Simulation summary

Calculations on TlRbBr2Cl (I4/mcm, No. 140) with HSE06 yield a calculated E_gap of 0.00 eV.
Calculations on Au3Li4F12 (Im-3, No. 204) with HSE06 yield a calculated E_gap of 0.00 eV.
Calculations on TiTeSe4 (C2/m) with r2SCAN + SOC yield a SOC-induced valence-band spin splitting of 0.00 meV, a valence-band spin-splitting coefficient α of 0.00 eV Å, a spin splitting of the conduction band of 0.00 meV and a conduction-band spin-splitting coefficient α of 0.00 eV Å.
Calculations on Nb2Mg2CuO8 (C2/c, No. 15) with HSE06 yield a calculated E_gap of 3.34 eV.
Calculations on K2CuSO4Cl2 (Pnma, No. 62) with HSE06 yield a calculated minimum direct band gap of 3.67 eV.
Calculations on PaCrCl6 (C2/m, No. 12) with r2SCAN+U+rVV10 yield a band center ε_3p − E_VBM of occupied Cl states of -4.27 eV.
With r²SCAN, we obtain for InPtMg3 (Pmmn, No. 59) an imaginary dielectric function ε_2 (interband only) at 0.5 eV of 42, an imaginary dielectric function ε_2 (interband only) at 0.75 eV of 36, an imaginary dielectric function ε_2 (interband only) at 1 eV of 32, an imaginary dielectric function ε_2 (interband only) at 1.25 eV of 34, an imaginary dielectric function ε_2 (interband only) at 1.5 eV of 23 and an imaginary dielectric function ε_2 (interband only) at 2 eV of 14.
With r²SCAN, we obtain for Ta2Ru3Sn2 (R3m) an energy separation between the two highest valence bands of 0.00 eV.
With r2SCAN+rVV10, we obtain for K2RbCs3Cl6 (C2/m, No. 12) an average Bader volume of Cs of 39.1 Å3, an average Bader volume of Rb of 28.6 Å3, an average Bader volume of K of 22.2 Å3 and an average Bader volume of Cl of 39.6 Å3.
Calculations on ScRb3Si2O7 (P63/mmc, No. 194) with r²SCAN yield a heat of formation of -2.87 eV atom⁻¹.
With r2SCAN+rVV10 shifted to the HSE06 gap, we obtain for C8H18N2O9 (P2/c, No. 13) a direct absorption edge (α = 1 μm⁻¹) of 6.89 eV, a calculated onset–gap separation (E_onset − E_gap) of 0.17 eV, a direct absorption edge (α = 10 μm⁻¹) of 7.66 eV, an absorption coefficient at 589 nm from direct transitions of 0.00 per μm and a maximum theoretical PV efficiency for a 0.5-micrometer-thick absorber (direct absorption only) of 0.0 %.
With r²SCAN, we obtain for CaAgSe2O8 (C2/m, No. 12) a m_e* of 22.00 m_e.
With r2SCAN+rVV10, we obtain for C18H17N3 (P-1, No. 2) a volume of 9.3 Å³/atom.
Calculations on Pt7Ta (C2/m, No. 12) with r²SCAN (remark: metallic, and in good metals electrons carry most of the heat) yield a ratio of bulk modulus to shear modulus of 2.94, a compressional wave velocity of 4.38 km s⁻¹, a transverse wave speed c_T of 2.12 km s⁻¹, an average sound speed v_avg of 2.38 km s⁻¹, a Debye temperature of 285 K and a κ_ph,min of 0.77 W/(m K).
With r2SCAN+rVV10, we obtain for C21H14N2O (P21, No. 4) a m* of holes at 2° from the c-axis of 1.7 m_e, a m_h* along b of 2.7 m_e and a m* of holes at 2° from the normal to (100) of 31 m_e.
Calculations on In2FeY6 (P-62m, No. 189) with r²SCAN yield a μ_0M of 0.059 T and a spin polarization P at the Fermi energy of 33 %.